Calculated properties

Task: estimate the PBEsol+DMFT result for the (100) facet of PdAu (Pmma, no. 51) (slab thickness = 4.7 Å).
Answer: maximum PM-phase persistent d-shell moment 0.055 Bohr magnetons, largest instantaneous d-shell moment m_inst 0.629 Bohr magnetons and quasiparticle mass enhancement 1.092

Q: What does HISS give for NiPS (P2_1/c, no. 14)?
A: The computed bandgap energy is 0.00 eV.

Task: estimate the BEEF-vdW result for ordered BaMg0.5Cd0.5 (P4/mmm, no. 123).
Answer: enthalpy of formation -0.22 eV per atom

Task: estimate the SCAN+rVV10 result for neutral antisite Al on the P sublattice (Al_P) (site 2 of 4) in Ga5AlP6 (Pmm2, no. 25) (24-atom simulation cell, with respect to the elemental phases) (remark: doubtful: it includes the strain energy of another functional's geometry).
Answer: formation energy E_f 3.08 eV

Q: What does LDA give for a thin film exposing the (0001) face of Fe2Co2Ge (around 12 Å in thickness, indices relative to the ordered structure's axes, outermost Fe exchanged for Ru)?
A: The average DOS within approximately ±0.2 eV of the Fermi level is 1.036 states/eV per atom, the spin polarization near the Fermi level is -39.35 % and the maximum local spin moment is 2.286 Bohr magnetons.

Q: What does LDA give for BaSrMgS2I2 (I4mm, no. 107)?
A: The m_e* is 0.44 mₑ.

Task: estimate the HSE06 result for a neutral S vacancy in LiNiSO4F (P-1) (32-atom cell, from the pure elements).
Answer: formation energy E_f 10.04 eV

Q: What does r2SCAN+rVV10 give for W at the Ti position (W_Ti) (site 1 of 4) in Ti8CN4 (P-4m2, no. 115) (1-in-16 replacement)?
A: The ΔE_sub is 1.88 eV.

Task: estimate the PBEsol result for the (11-20) facet of NiSnBi (R-3m, no. 166) (slab thickness = 6.4 Å) (remark: doubtful).
Answer: average DOS within approximately ±0.2 eV of the Fermi level 0.712 states/eV per atom

Task: estimate the r2SCAN result for the (010) facet of TaNb2W2Si10 (Fmmm, no. 69) (slab thickness = 8.0 Å).
Answer: computed bandgap energy 0.00 eV

Q: What does LDA give for V substituting for Sn in L12 Ni3Sn (Pm-3m) (1 in 8)?
A: The average DOS within approximately ±0.4 eV of the Fermi level is 0.624 states/eV per atom.

Task: estimate the HSE06 result for NbZrTi2As2 (Cmcm, no. 63).
Answer: computed bandgap energy 0.00 eV

Q: What does PBEsol+SOC give for Fe substituting for Si (site 3 of 3) in SrSiO3 (P-1) (1 in 6)?
A: The net spin magnetisation per cell is 3.997 Bohr magnetons, the maximum local spin moment is 2.965 Bohr magnetons and the max. abs. orbital moment on a single atom is 0.006 Bohr magnetons.

Task: estimate the SCAN result for a neutral P self-interstitial (P_i) in In3Al5PAs7 (Pm, no. 6) (32-atom simulation cell, with respect to the elemental phases) (remark: doubtful: it includes the strain energy of another functional's geometry).
Answer: formation energy E_f 3.09 eV

Q: What does PBEsol give for Sb at the Te position (Sb_Te) (next to 3 Ge and 2 La) in LaAgGeTe3 (P2_1/m, no. 11) (1-in-12 replacement)?
A: The computed largest gap near E_F is 0.571 eV and the computed HOMO-LUMO energy gap ΔE_HL is 0.000 eV.

Q: What does HSE06 give for the (001) surface of MnNi3Ga (C2/c) (8.2 Å film)?
A: The computed bandgap energy is 0.00 eV.